DFT results

When the aqueous cleavage of the Hf-N bond of Hf(OH)3-NH2 (a cluster model of the oxidised surface of a nitride of Hf) by H2O2 (keeping its O-O bond) (3 further explicit waters, etchant at 1 mol/L, a path on which the metal first binds the new group) is calculated with r2SCAN-D4/SMD//B3LYP-D4 (remark: this method missed its lab check; the metal has fewer neighbors than in many solids, so may react far more easily than its film; the metal may hold too few waters; ωB97M-V's barriers on metals are below measured ones), the Gibbs free energy of activation ΔG‡ at 25 °C for the greatest climb from the reactants or any previously reached minimum is 50.4 kJ/mol and the log10 of the per-bond transition state theory rate in s⁻¹ at 25 °C in 1 M etchant is 4.0.

We ran transition-state theory on r2SCAN+rVV10 on MoCl5 adsorbed on a full inhibitor layer of 1,3-dimethylimidazol-2-ylidene (bound by IMe → C5H7N2* + ½ H2; 3.4 per nm²), less one molecule per cell, on bare W(110) (1.48 nm² cell, gas at 10 Pa) (remark: not checked against measurements; with estimated vibrations) and found that its log10 of the fractional coverage of physisorbed or chemisorbed intact molecules in equilibrium with the gas at 400 °C, not counting reactions is 0.0.

We ran PBEsol on HSE06 geometries on a vacant oxygen site in hexagonal La2O3 (charge -2, spin 1, on the O site with 4 La at a mean 2.39 Å, about C3v symmetry, nucleus: La with 7 O at 2.37 to 2.77 Å, 6.02 Å from the atom with the most spin) and found that its net unpaired spin inside the atomic Voronoi polyhedron is -0.076 electrons.

When Sr2Bi3 (space group Pnna) (r2SCAN structure, axes c < b < a) is calculated with r2SCAN with spin–orbit coupling (remark: without dispersion, so weakly bound layers or chains may lie too far apart), the Fermi velocity averaged over the Fermi surface is 5.66 ×10⁵ m/s.

We ran r2SCAN+rVV10 on RuO4 adsorbed on hydroxylated α-cristobalite SiO2(101) (4.9 single silanols/nm²) (1.63 nm² supercell) and found that its adsorption-induced change in cell dipole moment, positive with the positive end outward is 0.06 e Å, its zero-point vibrational energy correction to E_ads is 0.02 eV and its harmonic adsorption entropy at 250 °C and 1 bar is -136 J/(mol K).

We ran scalar-relativistic LDA on an isolated neutral S–Ga atom pair (ΔE = E_pair − ΣE_atom, lowest electronic state identified) (remark: not checked against measurements) and found that its interatomic potential at 1.8 Å is -3.749 eV and its interatomic potential at 2 Å is -4.574 eV.

When gaseous RuCl(NH2)⁺ (quartet, cation of: amidochlororuthenium) is calculated with B2GP-PLYP-D3(BJ)//ωB97X-D3(BJ) (remark: the doublet is spin-contaminated, so the true gap may differ much), the doublet-state electronic energy with respect to the quartet state is 0.43 eV.

When AlHI* → AlH* + I* on the Al-terminated Al3Ti(110) surface is calculated with optB88-vdW//rev-vdW-DF2 (remark: the same calculation in rev-vdW-DF2 missed its lab check; the top lies below the separated reactants or products), the transition-state energy relative to the adsorbed reactant is 0.11 eV.

We ran CCSD(T)//PBE0-D3(BJ) on the gas-phase reaction ZnCl(NiPr2) → ZnHCl + iPrN=CMe2 (remark: not checked against measurements) and found that its enthalpy of activation, ΔH‡, at T = 298 K for one step is 163.0 kJ/mol.

We ran LAK ΔSCF on r2SCAN geometries on a hydroxyl's O at interstitial H (charge -1; with two electrons trapped on metals) in amorphous In-Zn oxide (In:Zn = 1:5) (remark: a learned potential made the glass; most sites may ionize in a larger cell; some sites include a lasting rearrangement of the glass; most sites are probably less stable than at charge +1) and found that its intersite spread in the chemical shift of the O 1s photoelectron binding energy (1σ, 8 sites) is 0.45 eV.

We ran hybrid DFT (HSE06) on a pair of neighboring O vacancies in the same atomic plane of a freestanding SnO monolayer (remark: such sites, shapes and spins missed their lab check) and found that its net spin magnetic moment (q = +2) is 0.0 μ_B, its net spin magnetic moment (q = +1) is 1 μ_B, its net spin magnetic moment (q = 0) is 0.0 μ_B, its net spin magnetic moment (q = -1) is 1 μ_B and its net spin magnetic moment (q = -2) is 0.0 μ_B.

When one H2 molecule in InGaZnO4 (amorphous) (one cell's bottleneck, ring composition 2 Ga, 1 In, 1 Zn, 4 O, center 1.75 Å from the nearest unperturbed host atom, shortest guest–host distance 1.88 Å (H–O)) is calculated with r2SCAN+rVV10 (remark: a learned potential made the glass; for the intact gas, which may also react with the glass; a lower path may be missing), the length of the activated jump is 3.6 Å, the maximum displacement of any glass atom between the initial and final states of the hop is 0.8 Å, the Em of that single hop from its higher-energy site (coarser settings) is 0.47 eV and the Em of that single hop from its lower-energy site (coarser settings) is 0.91 eV.